Computed values

Compound, Case, Functional, Remark, Isotropic ²⁹Si hyperfine coupling a [MHz], Axial ²⁹Si hyperfine coupling b (A∥ = a + 2b) [MHz]
Si (silicon), "Re on a lattice site (Re_Si), charge 0, spin 1/2, about D2d symmetry, nucleus: Si with 4 Si at 2.35 to 2.36 Å, 3.86 Å from the atom with the most spin, mean of 8 alike", HSE, a mean over unlike nuclei or directions; the isotropic part lacks core polarization, -16.4, -1.85